When Ta3SeI7 (space group P63mc, hexagonal) is calculated with DFT-r2SCAN, the principal EFG component Vzz at I is -30.32 10²¹ V/m², the asymmetry parameter of the electric field gradient at the iodine site is 0.93 and the highest ¹²⁷I NQR frequency is 134.9 MHz.
When HI3O8 (space group P21/c, monoclinic) is calculated with r²SCAN+D4, the principal EFG component Vzz at I is -58.23 10²¹ V/m², the asymmetry parameter of the electric field gradient at the iodine site is 0.48 and the highest ¹²⁷I NQR frequency is 278.8 MHz.